CuC6H8O4·2H2O in #2; HSE; computed E_gap: 4.1 eV
Pu2C2Br in C2/c; HSE; computed E_gap: 0.0 eV
CuMg2Sn in #11; r²SCAN; computed E_gap: 0.0 eV
alpha′-Ca(BH4)2 in I-42d; HSE; computed E_gap: 6.6 eV
Cl2ITl in #194; HSE; computed E_gap: 3.0 eV
RuSeTe in #43; r²SCAN; computed E_gap: 0.6 eV
S4ScTi2 in #12; HSE; computed E_gap: 0.4 eV
KUO3 in Pm-3m; r2SCAN+U; computed E_gap: 2.5 eV
HfRh2Sb2Ti in #6; HSE; computed E_gap: 1.4 eV
C15H9NO6 in #2; HSE; computed E_gap: 2.6 eV
Er2S3 in P21/m; HSE (remark: 4f levels left out); computed E_gap: 2.0 eV [measured: Er2S3 (monoclinic, P21/m): band gap = 2.58 eV (single crystal)]
AsCa2Cl3Yb in #123; HSE; computed E_gap: 1.8 eV